DFT results

TaPt₇ (space group C2/m, no. 12) was studied in DFT-PBEsol, where its density of states within about 0.4 eV of the Fermi level equals 0.794 states/eV per atom.
A neutral iridium-on-yttrium antisite defect (Ir_Y) (5-fold site) in Y₅Ir₃ (space group Cc, no. 9) (supercell of 32 atoms) was studied in DFT-r2SCAN, where its density of states within about 0.4 eV of the Fermi level equals 0.571 states/eV per atom.
Within DFT-PBEsol, Mn substituting for Bi in Bi2O2Te (space group I4/mmm) (1 in 10) is found to have a density of states within about 0.4 eV of the Fermi level of 0.071 states/eV per atom, a spin polarisation near the Fermi level of -3.19 %, a net spin moment of the cell of 4.002 μB and a largest spin moment on one atom of 3.148 μB.
W₃S₂ (space group I4/mmm, no. 139) was studied in r2SCAN+rVV10, where its density of states within about 0.4 eV of the Fermi level equals 0.692 states/eV per atom.
Within DFT-PBEsol, a neutral scandium vacancy (V_Sc) in Sc₂Ag₃ (space group I4/mmm, no. 139) (supercell of 25 atoms) is found to have a density of states within about 0.4 eV of the Fermi level of 0.680 states/eV per atom.
Within SCAN+rVV10, a potassium-on-strontium substitution (K_Sr) (next to 12 Al, 3 Ca and 1 Sr) in Sr₃CaAl₈ (space group R3m, no. 160) (1/12 substitution) is found to have a density of states within about 0.4 eV of the Fermi level of 0.509 states/eV per atom.
Within DFT (LDA), a neutral C vacancy (site 3 of 4) in Ge7Si3C4 (space group Cm) (42-atom cell) is found to have a density of states within about 0.4 eV of the Fermi level of 0.235 states/eV per atom.
Within DFT (LDA), a neutral Au-on-In antisite in Au5Ag4In2 (space group Pbam) (44-atom cell) is found to have a density of states within about 0.4 eV of the Fermi level of 0.286 states/eV per atom.